1. F-43m CdTe host with aluminum incorporated at 1.56% of the cadmium lattice positions (2.3×10²⁰ cm⁻³), regular array of uncharged dopant atoms, r2SCAN+rVV10-optimized cell of the undoped host, spin-orbit effects omitted: DFT (r2SCAN) (remark: the same calculation in HSE06 missed its lab check) E_F − E_V 1.951 eV, upward shift of the absorption onset energy 0.815 eV, optical (conductivity) effective mass of electrons 0.278 m_0, Drude plasma frequency 1.06 eV
2. gaseous Hf(NMe2)3(OSiH3), name: tris(dimethylamido)(siloxo)hafnium: ωB97M-V//ωB97X-D3(BJ) N 2p contribution to the orbital from which the electron is removed in vertical ionisation 68 %, H 1s contribution to the orbital from which the electron is removed in vertical ionisation 18 %, Hf 5d contribution to the orbital from which the electron is removed in vertical ionisation 7 %, RMS radius of the vertically ionized orbital 1.6 Å
3. amorphous InGaZnO4 with 6.9 OH per nm², band of the O-H stretch of OH bonded to In and Zr (mixed with the O-H stretch of OH bonded to Ga; one mode per cell) at the reacting site after the step O-ZrCl3* + H2O → O-ZrCl2(OH)* + HCl (earlier: ZrCl4 binds at O-H and loses Cl as HCl), 1.2 nm² cell: r2SCAN+rVV10 (remark: not checked against measurements; one small patch, and a learned potential made the glass; other bonds also changed, which the equation doesn't show; the product may have lower forms) infrared intensity I_⊥ (per cell, field perpendicular to the surface plane) 3.2 km/mol
4. Cu in #225, substitutional-interstitial Ag-B pair (Ag on the Cu site), cell with 108 lattice sites, defect–defect distance 2.93 Å, 3 bridging host atoms, B 6-fold coordinated to Cu: DFT (r2SCAN) shortest boron-copper distance 1.94 Å